DFT results

La2InN (P63/mmc) / r2SCAN / heat of formation: -0.95 eV/atom
PrIrBr (P-3m1), orbitals: Br Ir Pr / r2SCAN+rVV10 (remark: 4f moments left out) / net magnetic moment per unit area of a freestanding monolayer: 0 μB per nm²
BaV2O6 (C222) / r2SCAN+U / magnetic moment per atom: 0.00 μB/atom
Ti6C2N (P42/mnm) / r2SCAN / heat of formation: -0.99 eV/atom
YAlSe3 (Pm) / rev-vdW-DF2 / density: 4.23 g/cc / energy relative to competing phases: 36 meV atom⁻¹
SrCd2P2 (P-3m1) / r2SCAN+rVV10 / volume: 23.6 Å³/atom
alpha-NaSbS2 (110) / r2SCAN / surface energy per unit area: 0.23 J m-2
CeRh2As2 (110) (P4/nmm) / r2SCAN / workfunction: 3.66 eV
Sc5Bi4Se (R-3m) / r2SCAN+rVV10 / B_0: 69 GPa
sudburyite (PdSb) (P63/mmc), (10-11) surface / r2SCAN+rVV10 / workfunction: 4.77 eV
Fe5Ge (P-3m1) / r2SCAN+rVV10 / volume: 11.8 Å³/atom
Sr3CaIr2O9 (P21/c), face: (1 0 0) / a learned potential, on slabs that it relaxed and DFT didn't / Wulff-averaged surface energy from slabs optimized by a machine learning interatomic potential without DFT relaxation: 1.35 J m-2 / area fraction of the dominant facet family in the Wulff shape (MLIP-relaxed slabs, no DFT relaxation): 23 % / equilibrium crystal shape (ECS) flatness (slabs relaxed by ML potential, not DFT): 1.067 / elongation of the Wulff polyhedron based on surface slabs relaxed by a machine-learned force field instead of DFT: 1.05 / sphericity of the equilibrium crystal shape from slabs relaxed with a machine-learning potential rather than DFT: 0.96 / {100} contribution to the surface area of the equilibrium crystal shape (ECS), from slabs optimized with an ML potential rather than DFT: 2 %
Cr4GaAlC2 (P-6m2) / r2SCAN / B_0: 166 GPa
Ta3SeI3Br4 (P3m1) / rev-vdW-DF2 / magnetic moment per atom: 0.00 μB/atom
PbBi2Se4 (R-3m) / HSE06+D3 / theoretical smallest direct band-gap energy E_g,dir: 0.70 eV / theoretical energy gap including spin-orbit interaction: 0.00 eV / density: 8.12 g/cc / energy relative to competing phases: 1 meV atom⁻¹; vs measured: band gap 0.32 eV
Y2PdAl (P4/mmm) / r2SCAN / shear modulus: 31 GPa / elastic modulus (E): 82 GPa
MnAl2Si (21-30) (P63/mmc) / r2SCAN / surface energy per unit area: 1.48 J m-2
rhombohedral Al4C3, carriers: electrons / a model fitted to full electron-phonon transport (PBEsol, on bands fitted to HSE06's) / maximum n-type power factor (direction-averaged, from a model fitted to full matrix elements): 51 μW/(cm K²)
Hg2GeSe4 (I-4) / G0W0 with spin-orbit coupling / theoretical bandgap energy: 1.23 eV; vs measured: band gap 1.17 eV (low-temperature tetragonal)
Ca3MgSe4 (P4/mmm) / G0W0 with spin-orbit coupling / theoretical bandgap energy: 3.83 eV
Tl24Hg7BeBr40 (I-4m2), (112) surface / r2SCAN / surface energy per unit area: 0.13 J m-2
SrAs2O6 (P-31m) / HSE06 / magnetic moment per atom: 0.00 μB/atom
Al2Se3 (0001) (R-3m) / r2SCAN+D4 / surface energy per unit area: 0.12 J m-2
La5AsSe4 (I4/mmm) / r2SCAN+rVV10 / density: 6.36 g/cc / energy relative to competing phases: 6 meV atom⁻¹ / crystal binding energy relative to isolated atoms: 5.71 eV/atom / DOS(E_F): 0.53 per eV per atom
SrZn4O5 (P63mc) / r2SCAN / volume: 13.3 Å³/atom
K2CuCl5 (Pnma), (111) surface / r2SCAN+rVV10 (remark: perhaps lowered by a distortion) / surface energy per unit area: 0.24 J m-2
Ta6ReAu (Pm-3) / r2SCAN+rVV10 / magnetic moment per atom: 0.00 μB/atom
TbAl2Si2 (P-3m1) / r2SCAN / density: 4.46 g/cc / energy relative to competing phases: -9 meV atom⁻¹ / DOS(E_F): 0.31 per eV per atom
GdCoAl5 (P4/mmm) / r2SCAN+rVV10 / shear modulus: 80 GPa / elastic modulus (E): 189 GPa
LiMgIrAl (F-43m) / r2SCAN / density: 7.20 g/cc / energy relative to competing phases: 22 meV atom⁻¹ / crystal binding energy relative to isolated atoms: 4.09 eV/atom / DOS(E_F): 0.31 per eV per atom
β-Si3N4 / PBEsol-1/2 / offset of the smallest direct gap above the band gap calculated with PBEsol-1/2: 0.13 eV
(H3O)4HfWF12 (C2/m) / r2SCAN+rVV10 / density: 3.83 g/cc / energy relative to competing phases: 44 meV atom⁻¹ / crystal binding energy relative to isolated atoms: 4.18 eV/atom